First-principles data

MoO$_{2}$F$_{2}$* → MoO$_{2}$F* + F* on Mo(110) precovered with 23.2 B/nm², 1.12 nm² cell / r2SCAN+rVV10//rev-vdW-DF2 (remark: the same calculation in rev-vdW-DF2 missed its lab check on clean surfaces' barriers) / barrier height from the adsorbed reactant to the transition state 0.25 eV / E$_{a}$,app (from the gas-phase reactant) -0.22 eV
elementary step MoO$_{2}$Cl* + * → MoO$_{2}$* + Cl* on Mo$_{5}$Si$_{3}$(110) with Si termination / RPBE//rev-vdW-DF2 (remark: the saddle is mainly another motion than the bond's breaking) / barrier height from the adsorbed reactant to the transition state 0.55 eV